Calculated properties

compound	space group	case	method	remark	result
Mg2SnGeP4	I-4	-	MACE-MPA-0 (machine-learned potential)	-	lowest ω_opt(Γ) (< 0 if imaginary) 94.82 cm⁻¹
Fe2Ni5Zn	I4/mmm, tetragonal	-	MACE-MPA-0 (machine-learned potential)	-	lowest ω_opt(Γ) (< 0 if imaginary) 125.1 cm⁻¹
TiIr2	Cmcm	-	SevenNet-0 (machine-learned potential)	doubtful: it relaxed to a cell whose proportions differ from the given one's by over 8%	lowest ω_opt(Γ) (< 0 if imaginary) 39.79 cm⁻¹
BaIrPb	P4/nmm	-	PET-MAD-S 1.6 (machine-learned potential)	-	lowest ω_opt(Γ) (< 0 if imaginary) 35.30 cm⁻¹
BaIn4Sb2	C2/m, monoclinic	-	PET-OMAD-S (machine-learned potential)	-	lowest ω_opt(Γ) (< 0 if imaginary) 26.51 cm⁻¹
NbZr2Ru4Ge2Si2	Immm	-	PBEsol	-	lowest ω_opt(Γ) (< 0 if imaginary) 96.38 cm⁻¹
Co3Au3Sn2	P-4m2, tetragonal	-	MACE-MPA-0 (machine-learned potential)	-	lowest ω_opt(Γ) (< 0 if imaginary) 47.64 cm⁻¹
RuCoNi2Al6	P3m1	-	SevenNet-0 (machine-learned potential)	-	lowest ω_opt(Γ) (< 0 if imaginary) 71.52 cm⁻¹
C10H6Cl2N2S2	P-1, triclinic	at 2 GPa	r2SCAN+D3(BJ)	-	lowest ω_opt(Γ) (< 0 if imaginary) 67.45 cm⁻¹
V5Tl	Cmmm, orthorhombic	-	PET-MAD-S 1.6 (machine-learned potential)	-	lowest ω_opt(Γ) (< 0 if imaginary) 87.16 cm⁻¹
Mo4Ir	I4/m, tetragonal	-	PBEsol	-	lowest ω_opt(Γ) (< 0 if imaginary) 103.9 cm⁻¹
C5As4	R3c	-	rev-vdW-DF2	-	lowest ω_opt(Γ) (< 0 if imaginary) 16.33 cm⁻¹
Sc5AgS8	F-43m, cubic	-	PBEsol	-	lowest ω_opt(Γ) (< 0 if imaginary) 80.23 cm⁻¹; birefringence Δn (n_e − n_o) 0.000
LiAlC4N4	P-43m, cubic	-	WC	-	lowest ω_opt(Γ) (< 0 if imaginary) 49.65 cm⁻¹
Bi2Te2ICl	P3m1, trigonal	-	PET-MAD-S 1.6+D3(BJ) (machine-learned potential)	-	lowest ω_opt(Γ) (< 0 if imaginary) 14.10 cm⁻¹
ScSbSe3	-	sheet, +1.6% biaxial strain in its plane	r2SCAN	-	lowest ω_opt(Γ) (< 0 if imaginary) 51.35 cm⁻¹